First-principles data

Task: estimate the transition-state theory on HSE06-D3(BJ)//r2SCAN+rVV10 result for the reaction Hf(NEtMe)4 → Hf(NEtMe)3* + NEtMe* (Hf(NEtMe)4 = tetrakis(ethylmethylamido)hafnium) on amorphous HfO$_2$ with no terminating surface groups (lateral cell area 1.19 nm², under 10 Pa of gas) (remark: r2SCAN+rVV10 missed its lab check on sticking probabilities; crowded by its periodic images; one patch of a glass that a learned potential made).
Answer: log k$_b$ (base 10, backward reaction, s⁻¹) at 250 °C 0.5 and log10 of the reaction probability at 250 °C 0.0

Task: estimate the RPBE result for Co solute at the (21$\bar{3}$1) twin boundary in hexagonal close-packed Ru (1 solute atom per 0.93 nm²) (remark: only its sign in r2SCAN was checked against measurements).
Answer: change in ideal work of separation per segregant atom, Rice-Wang thermodynamic model, segregant at its most favourable site on either fracture surface (negative if embrittling) -0.17 eV

Task: estimate the LDA result for perovskite CaTiO$_3$ with 6 Ti replaced by Sn in a supercell of 8 formula units (SQS, no configurational averaging, zero stress, space group: P21, pseudocubic axes: a ≤ b ≤ c) (remark: the same calculation in PBEsol on the r2SCAN+rVV10 structure missed its lab check).
Answer: high-frequency dielectric constant along a 4.60, ε$_∞$ along b 4.64 and high-frequency relative permittivity parallel to the c axis 4.61

Q: What does rev-vdW-DF2 give for the reaction 2 IrSi(s) + IrCp(CO)2(g) → Ir3Si(s) + SiO2(s) + 23/4 C(s) + 5/4 CH4(g) (remark: this method missed its lab check, putting depositions too far uphill)?
A: The ΔE$_{elec}$ of reaction is -7.31 eV, the ΔG at 200 °C with each gas at 1 bar is -6.77 eV, the ΔG at 300 °C with each gas at 1 bar is -6.66 eV and the ΔG at 400 °C with each gas at 1 bar is -6.54 eV.

Task: estimate the r2SCAN+rVV10 result for PF$_3$/hydroxylated α-Al$_2$O$_3$(0001), bridging OH density 15.3 nm⁻² (coverage 0.73 × 10¹⁴ cm⁻², molecular state).
Answer: total Bader charge summed over the adsorbate atoms, net of nuclear charge -0.05 e and adsorption-induced vacuum level shift 0.36 eV

Q: What does transition-state theory on r2SCAN+rVV10 give for the reaction C3H9Si* + H2 → C3H10Si + H* at a full inhibitor layer of hexamethyldisilazane (bound by SiMe3(NHSiMe3) + H* → SiC3H9* + SiC3H11N; 0.7 per nm²) on methylated amorphous SiO$_2$ with 2.8 × 10¹⁴ Si-CH$_3$/cm² and 1.4 × 10¹⁴ OH/cm² (SiOCH model) (lateral cell area 1.45 nm², under 10 Pa of gas) (remark: this method missed its lab check on layers' densities and losses; one patch of a glass that a learned potential made; the slab may have a lower form)?
A: The Arrhenius activation energy at 250 °C, relative to the adsorbed state is 2.59 eV, the log10 of the attempt frequency for reaction from the adsorbed state in s⁻¹ at 250 °C is 10.5, the log10[k(250 °C)/s⁻¹] for the adsorbed precursor state reacting is -14.4, the log k$_b$ (base 10, backward reaction, s⁻¹) at 250 °C is -2.9, the E$_A$ (Arrhenius) for volatile product desorption at 250 °C is 0.35 eV and the log10 A (s⁻¹) for desorption of the gaseous product at 250 °C is 15.7.

Task: estimate the PBEsol on r2SCAN+rVV10 geometries result for an interstitial proton attached to O at the 180° domain wall lying in the (100) plane of the polar o-phase (Pca2₁) of ZrO$_2$ (with the tetragonal pattern reversed and the polar layers in register, charge +1, defect at (0.25, 0.25, 0.25) of the non-polar parent's cell, 4-fold O site, one defect per 51 Å² of wall, wall moving with oxygen crossing the cation plane) (remark: not checked against measurements).
Answer: barrier to domain-wall motion in the defect-free reference, same wall area 0.086 eV

Q: What does PBEsol give for YNi$_4$Si (Cmmm) (a < b setting) (remark: not checked against measurements)?
A: The (ρ₀λ)_a, constant mean free path is 14.3 ×10⁻¹⁶ Ω m², the resistivity–mean free path product for transport along b, constant-λ approximation is 9.31 ×10⁻¹⁶ Ω m², the product of bulk resistivity and electron mean free path for current along c, with constant mean free path is 10.1 ×10⁻¹⁶ Ω m² and the product of bulk resistivity and electron mean free path, averaged over current directions, with constant mean free path is 10.8 ×10⁻¹⁶ Ω m².

Q: What does harmonic transition-state theory on optB88-vdW//rev-vdW-DF2 give for the reaction Ni(iPr-dad)2* → Ni(iPr-dad)* + iPr-dad* on Si-terminated NiSi2(111) (iPr-dad: 1,4-diisopropyl-1,4-diazabutadiene) (remark: the same calculation in rev-vdW-DF2 missed its lab check on barriers; the path may rise further; only an estimate, as no saddle converged)?
A: The lg(k$_{fwd}$/s⁻¹) at 200 °C is 6.0, the lg(k$_{fwd}$/s⁻¹) at 300 °C is 7.1, the lg(k$_{fwd}$/s⁻¹) at 400 °C is 7.9, the log10(k$_{rev}$/s⁻¹) at 300 °C, per site at unit coverages is -18.8 and the log10 of the reaction probability per incident gas molecule at 300 °C is 0.0.

Task: estimate the PBE0-D3(BJ)//ωB97X-D3(BJ) result for the gas-phase dissociative ionization e⁻ + GaMe3(AsH3) → GaMe2(AsH3) + CH3⁺ + 2 e⁻ (remark: not checked against measurements).
Answer: 0 K thermochemical threshold energy 13.12 eV

Q: What does r2SCAN-D4/SMD//B3LYP-D4 give for Si–N bond cleavage in the silicon nitride cluster model Si(NH$_2$)$_3$-N(SiH$_3$)$_2$ by HF with HCl in aqueous solution (3 additional explicit water molecules, 1 M preassociated etchant, associative pathway) (remark: this method missed its lab check)?
A: The TS4 Gibbs free energy w.r.t. reactants at infinite separation (Si–F bond making, 25 °C) is -57.6 kJ mol⁻¹, the Gibbs free energy of the fourth intermediate (adduct) relative to the separated reactants at 25 °C is -154.7 kJ mol⁻¹, the Gibbs energy at 25 °C of transition state 5 (2 hydrogen transfers) with respect to the infinitely separated reactants is -83.4 kJ mol⁻¹, the free-energy difference at 25 °C (fifth intermediate, an adduct, minus separated reactants) is -89.6 kJ mol⁻¹, the G$_{rel}$ of the 6th TS (Si–N bond scission, T = 25 °C, zero at separated reactants) is -79.1 kJ mol⁻¹ and the relative free energy of the product complex (PC) at 25 °C, with the sum of the isolated reactants set to zero is -185.8 kJ mol⁻¹.

Task: estimate the r2SCAN+rVV10 result for vacancy-compensated Y-doped Pca2₁ Hf$_{0.5}$Zr$_{0.5}$O$_2$, Y on 6.25% of cation sites and vacancies on 1.56% of O sites ((111) epitaxial film, -1% biaxial strain, alloy modeled by one Hf$_{15}$Zr$_{15}$Y$_2$O$_{63}$ SQS).
Answer: mean Born charge of yttrium 3.98 e, mean Born charge of hafnium 5.21 e, mean Born charge of zirconium 5.29 e and mean Born charge of oxygen -2.63 e

Q: What does r2SCAN on r2SCAN+rVV10 geometries give for a surface O atom (bonded to 2 Ta; 3.0 Å below the surface's top heavy atom; one of 10 alike) of amorphous Ta2O5 with 4.7 OH per nm² (remark: one small patch, and a learned potential made the glass; the surface is metastable, as it has a lower form)?
A: The ground-state q$_{Bader}$(O) is -1.19 e, the net Bader charge of the core-ionized oxygen atom, core-hole charge included is -0.73 e and the range (max − min) of O 1s shifts over like atoms in the initial-state approximation is 0.56 eV.

Q: What does r2SCAN give for B on Ge's site next to interstitial H in zinc-blende SiGe (F-43m) (an ordered alloy, charge 0, C3v symmetry, local vibrational mode: the 6th highest of 6, in a phonon gap) (remark: its lab check passed, but had no case like this)?
A: The harmonic wavenumber ν̃ is 274 1/cm, the harmonic wavenumber ν̃ after ¹¹B → ¹⁰B isotope substitution of the defect boron atom is 275 1/cm and the harmonic frequency with one ²⁸Si atom 1.63 Å from the defect's H replaced by ³⁰Si is 270 1/cm.

Task: estimate the r2SCAN with HSE06 band edges result for interstitial Ru (Ru$_{i}$) in w-AlN (remark: a lower state may be missing; less sure for a partly filled d or f shell; the host's gap may be too narrow).
Answer: trap level E$_t$ − E$_v$ (1+/0) 3.78 eV, trap depth E$_c$ − E$_t$ (1+/0) 1.81 eV, trap level E$_t$ − E$_v$ (0/1−) 4.24 eV and trap depth E$_c$ − E$_t$ (0/1−) 1.36 eV

Q: What does LDA give for t-phase ZrO$_2$ (space group P42/nmc) (in-plane lattice fixed to the polar phase's (011) plane at -1% biaxial strain, most stable orientation of this phase) (remark: not checked against measurements)?
A: The calculated energy gap is 4.03 eV.